At the r2SCAN level, a neutral missing germanium atom (V_Ge) (site 1 of 6) in Sn3Ge3Si (P1) (42-atom cell, from the pure elements) shows a defect formation enthalpy ΔHf of 2.05 eV.

According to HSE06, a neutral S vacancy (site 2 of 3) in Ba2VS4 (P21/m) (28-atom cell, from the pure elements) (remark: doubtful: it includes the strain energy of another functional's geometry) has a defect formation enthalpy ΔHf of 3.00 eV.

According to TPSS, a neutral N vacancy (next to 3 In, 2 Sc and 1 Y) in YSc2In3N6 (Cm) (24-atom cell, from the pure elements) (remark: doubtful: it includes the strain energy of another functional's geometry) has a defect formation enthalpy ΔHf of 2.37 eV.

At the r2SCAN level, a neutral S vacancy (site 4 of 4) in KLaGeS4 (P21) (28-atom cell, from the pure elements) shows a defect formation enthalpy ΔHf of 2.05 eV.

According to GAM, a neutral S interstitial in BaMgSiS4 (P21/m) (28-atom cell, from the pure elements) has a defect formation enthalpy ΔHf of 0.34 eV.

At the r²SCAN+D3(BJ) level, a neutral tantalum interstitial (Ta_i) in MoNb2TaS8 (Cm) (24-atom cell, from the pure elements) (remark: doubtful: the cells may differ in a second way, such as a distortion that only some of them made, so their differences needn't come from the stated change) shows a defect formation enthalpy ΔHf of -2.64 eV.

At the optB88-vdW level, a neutral missing silicon atom (V_Si) (site 1 of 4) in ordered Hf0.5Ti0.5Si2 (Pmma) (48-atom cell, from the pure elements) (remark: doubtful: it includes the strain energy of another functional's geometry) shows a defect formation enthalpy ΔHf of 0.29 eV.

According to N12, neutral antisite tantalum on the tungsten sublattice (Ta_W) (site 2 of 3) in MoW2Ta3 (Cmmm) (36-atom cell, from the pure elements) (remark: doubtful: it includes the strain energy of another functional's geometry) has a defect formation enthalpy ΔHf of 0.24 eV.

According to r²SCAN+rVV10, neutral antisite calcium on the barium sublattice (Ca_Ba) in MnCaBaTe3 (Cmcm) (36-atom cell, from the pure elements) (remark: not the ground state) has a defect formation enthalpy ΔHf of 1.12 eV.

At the mBEEF level, neutral lithium at an interstitial site (Li_i) in ordered Cs0.5Na0.5PbBr3 (R3) (30-atom cell, from the pure elements) (remark: doubtful: it includes the strain energy of another functional's geometry) shows a defect formation enthalpy ΔHf of -0.56 eV.

At the mBEEF level, neutral antisite palladium on the titanium sublattice (Pd_Ti) (site 1 of 2) in Pd12Ti3Y (P4/mmm) (32-atom cell, from the pure elements) (remark: doubtful: it includes the strain energy of another functional's geometry) shows a defect formation enthalpy ΔHf of 2.96 eV.

At the MACE-MPA-0 (machine-learned potential) level, neutral antisite ruthenium on the cobalt sublattice (Ru_Co) in CoRu3TaTi3 (P4mm) (32-atom cell, from the pure elements) shows a defect formation enthalpy ΔHf of -0.53 eV.

According to r2SCAN, neutral antisite copper on the iridium sublattice (Cu_Ir) in Cu3Ir4O12 (Im-3) (38-atom cell, from the pure elements) has a defect formation enthalpy ΔHf of 0.72 eV.

At the PBEsol level, a neutral Mg-on-Au antisite in KMgAuSe2 (P2/c) (30-atom cell, from the pure elements) (remark: doubtful) shows a defect formation enthalpy ΔHf of -0.56 eV.

According to PET-MAD-S 1.6 (machine-learned potential), a neutral Ag-on-Al antisite (site 1 of 3) in YAg7Al5 (C2) (26-atom cell, from the pure elements) has a defect formation enthalpy ΔHf of 0.04 eV.

At the PBEsol level, a neutral O interstitial in Mo2Rh5Co (Amm2) (32-atom cell, from the pure elements) shows a defect formation enthalpy ΔHf of 0.45 eV.

At the PBEsol level, a neutral missing antimony atom (V_Sb) in PtHoSb (F-43m) (24-atom cell, from the pure elements) shows a defect formation enthalpy ΔHf of 2.87 eV.

According to HSE06, a neutral Ga-on-Al antisite in GaAlP2 (P21/m) (32-atom cell, from the pure elements) (remark: doubtful: it includes the strain energy of another functional's geometry) has a defect formation enthalpy ΔHf of 0.16 eV.

At the HSE06 level, a neutral S vacancy (3-fold site) in V4PdS8 (I-4m2) (26-atom cell, from the pure elements) (remark: doubtful: it includes the strain energy of another functional's geometry) shows a defect formation enthalpy ΔHf of 0.62 eV.

According to r2SCAN, a neutral H interstitial in Th3Sb4 (I-43d) (28-atom cell, Sb-rich) (remark: doubtful) has a defect formation enthalpy ΔHf of 0.66 eV.

At the PET-OMat-S (machine-learned potential) level, a neutral aluminum interstitial (Al_i) in Al2Zr9Sc (P4/mmm) (24-atom cell, from the pure elements) shows a defect formation enthalpy ΔHf of 2.04 eV.

At the BEEF-vdW level, a neutral missing lead atom (V_Pb) (next to 2 Se and 4 Te) in ordered PbSe0.25Te0.75 (Cmmm) (32-atom cell, from the pure elements) (remark: doubtful: it includes the strain energy of another functional's geometry) shows a defect formation enthalpy ΔHf of 2.10 eV.

According to r²SCAN+D3(BJ), a neutral S-on-Se antisite (site 2 of 4) in Sn5S6Se4 (P3m1) (45-atom cell, from the pure elements) has a defect formation enthalpy ΔHf of -0.29 eV.

According to r²SCAN+D3(BJ), a neutral missing nitrogen atom (V_N) (site 1 of 3) in AlGa2N3 (P-4m2) (48-atom cell, from the pure elements) (remark: doubtful: the cell isn't fully relaxed) has a defect formation enthalpy ΔHf of 4.31 eV.